DFT results

With HSE06, we obtain for Lu2O12Si3Sr3 [#230] a calculated energy gap of 5.3 eV. With HSE06, we obtain for As4Ga3Na3O12 [#219] a calculated energy gap of 5.3 eV.